Simulation summary

[PBEsol] GaAl2N3 (Cm), Ge substituting for Ga (site 1 of 2), 1 in 6: lattice constant a = 11.53 Å, lattice constant b = 3.145 Å, lattice constant c = 7.447 Å, mean distance from the doped site to its 4 nearest neighbours = 1.937 Å, change in volume per atom = 1.077 %
[MACE-MPA-0 (machine-learned potential)] NiSi2 (Fm-3m), (110) surface, 7.7 Å film: surface energy = 1.16 J/m²
[PET-OMAD-S (machine-learned potential)] In₃AlGa₂P₅As (P1, no. 1): formation energy = -0.30 eV per atom
[PBE] FeCoB2 (Pmn21), (100) surface, 9.0 Å film: density of states within about 0.2 eV of the Fermi level = 0.584 states/eV per atom, spin polarisation near the Fermi level = -52.87 %, largest spin moment on one atom = 2.175 μB
[r²SCAN] 15R-carborundum (R3m, no. 160), P atom occupying a Si lattice site (P_Si) (site 3 of 5), substituted fraction x = 1/20 (remark: doubtful): net spin moment of the cell = 0.100 μB, largest spin moment on one atom = 0.002 μB
[PBEsol] PbCa₂F₆(101̄0) surface (P3̄m1, no. 164), d_slab = 6.8 Å: surface energy = 0.57 J/m²
[PBE] HfPdBi(110) surface (I4mm, no. 107), d_slab = 7.2 Å: density of states within about 0.2 eV of the Fermi level = 0.973 states/eV per atom
[HSE06@PBE] hexagonal InGaO₃(101̄0) surface, d_slab = 8.6 Å: calculated band gap = 2.69 eV; vs observed: bulk InGaO3 (β-Ga2O3 type, C2/m): band gap 3.3 eV (approximate)
[r²SCAN] Ruddlesden-Popper Sr₂MnO₄(001) surface, d_slab = 18.8 Å (remark: not the ground state): largest spin moment on one atom = 2.763 μB
[PBEsol] Ag₄Bi₄Se₇S (R3m, no. 160), neutral native Ag interstitial (Agᵢ), 32-atom cell, chemical potentials of the pure elements (remark: doubtful): formation energy = 1.06 eV
[PET-OMAD-S (machine-learned potential)] W (Im-3m), (111) surface, 7.3 Å film: surface energy = 3.90 J/m²; vs observed: W (bcc, Im-3m): mean surface energy 2.8 J/m²
[PBE] Co4Ni2PtCu5 (Pmm2): magnetic moment = 0.66 μB per atom
[PBE] TaNb₂ (Fmmm, no. 69) (remark: without LO-TO splitting): highest zone-center phonon = 157 cm⁻¹
[PBEsol] InGa₂P₂Sb(112̄0) surface (P3m1, no. 156), d_slab = 4.1 Å: electron affinity = 3.78 eV
[EAM (force field)] Co₃Ag(100) surface (Pmmn, no. 59), d_slab = 6.2 Å: surface energy = 1.52 J/m²
[rev-vdW-DF2] TiNb₃Ru₆Al₂(101̄0) surface (P3̄m1, no. 164), d_slab = 11.3 Å (remark: doubtful: it includes the strain energy of another functional's geometry): surface energy = 2.87 J/m²
[MACE-MPA-0+D3(BJ) (machine-learned potential)] ZrSnS₄ (P3̄m1, no. 164), Ti atom occupying a Zr lattice site (Ti_Zr), substituted fraction x = 1/4: substitution energy = 0.98 eV
[LDA] NaCl-type hafnium(IV) carbide(001) surface, d_slab = 6.9 Å: density of states within about 0.2 eV of the Fermi level = 0.171 states/eV per atom
[LDA] Sn₅GeC₆ (P31m, no. 157): volume = 14.8 Å³ per atom
[BLYP] Ti2PtNiGe2 (R3m): electron effective mass = 2.65 electron masses
[PBE] copper zinc tin sulphide (I4̄, no. 82), neutral S on the Sn site (S_Sn), 32-atom supercell: calculated gap between filled and empty levels = 0.000 eV
[PET-OMAD-S (machine-learned potential)] yttrium monoaluminate(112̄0) surface (R3̄c, no. 167), d_slab = 10.5 Å: surface energy = 1.38 J/m²
[SevenNet-l3i5 (machine-learned potential)] alpha-cristobalite silicon(IV) oxide(001) surface (P4₁2₁2, no. 92), d_slab = 8.9 Å: surface energy = 1.91 J/m²; vs observed: SiO2 (amorphous, fused silica): mean surface energy 0.3 J/m² (approximate, solid-vapour)
[PBEsol] cesium hexachloropalladate (Fm3̄m, no. 225): highest zone-centre vibration of the computed cell = 338.0 cm⁻¹